Simulation summary

1. F-terminated Si(100)-(2×1) (one F per dimer atom), surface Si atom (bonded to F and 3 Si, and to N of the adsorbate; 1.3 Å below the adsorbate-free surface's top heavy atom) beside intact adsorbed HNMe2, adsorbate coverage of 0.85 per nm²: r2SCAN on r2SCAN+rVV10 geometries Q<sub>Bader</sub> of Si (ground state) 1.34 e, QTAIM charge of Si in the presence of the core hole, including the hole's charge 0.20 e
2. pristine CoSi<sub>2</sub>(111) terminated by a complete Si–Co–Si triple layer, surface Si atom (bonded to 3 Co and 3 Si, and to O of the adsorbate; 0.1 Å above the adsorbate-free surface's top heavy atom; one of 2 alike) beside intact adsorbed O2, adsorbate coverage of 0.91 per nm²: r2SCAN on r2SCAN+rVV10 geometries (remark: at best metastable, as a reacted form is lower; a bond of the surface opens) Q<sub>Bader</sub> of Si (ground state) 1.11 e, QTAIM charge of Si in the presence of the core hole, including the hole's charge 0.25 e, initial-state ΔBE(Si 2p3/2) range across like atoms (max − min) 0.33 eV
3. 4H-SiC, C vacancy, 4H polytype, -2 charge state, C site with 4 Si neighbors at 1.89 Å: r2SCAN meta-GGA (remark: the vacancy's electrons may be shared out unevenly) net atomic charge from Bader analysis for one Si atom 3.2 Å from the center of the defect 2.73 e
4. dried a-SiO<sub>2</sub> slab with a free OH coverage of 1.4 nm⁻² and strained Si exposed at the surface, surface Si atom (bonded to 4 O, and to O of the adsorbate; 1.5 Å below the adsorbate-free surface's top heavy atom) beside intact adsorbed MeOH, adsorbate coverage of 0.69 per nm²: r2SCAN on r2SCAN+rVV10 geometries (remark: one small patch, and a learned potential made the glass; the surface is metastable, as it has a lower form) Q<sub>Bader</sub> of Si (ground state) 3.23 e, QTAIM charge of Si in the presence of the core hole, including the hole's charge 3.35 e